Simulation summary

HSE06 (partly with r²SCAN force constants) + T-matrix and Boltzmann transport gives Mn on the C site in 3C-silicon carbide [F4̄3m] (charge +2, 3 unpaired electrons, Mn relaxed off the site, like an interstitial beside a vacancy, no free-carrier scattering, 1e20 defects/cm³) (remark: the same calculation in r2SCAN missed its lab check on dopants that give free carriers; the defect's scattering is probably a little low; leaves out scattering by the defect's spin or reorientation; may not be converged in the phonon mesh; from a small supercell, whose images affect the defect strongly) a phonon thermal conductivity at 200 K of 248 W m-1 K-1, a phonon thermal conductivity at 400 K of 145 W m-1 K-1 and a phonon thermal conductivity at 600 K of 108 W m-1 K-1.
PBEsol (partly with r²SCAN force constants) + T-matrix and Boltzmann transport predicts that Sn on the In site in indium gallium zinc oxide [R3m] (ordered model, charge +1, no free-carrier scattering, 1e20 defects/cm³, averaged over directions) (remark: the same calculation in r2SCAN missed its lab check on dopants that give free carriers; the defect's scattering is probably a little low; the real, disordered material conducts heat much less well) has a phonon thermal conductivity at 200 K of 39.1 W m-1 K-1, a phonon thermal conductivity at 400 K of 15.9 W m-1 K-1 and a phonon thermal conductivity at 600 K of 9.87 W m-1 K-1.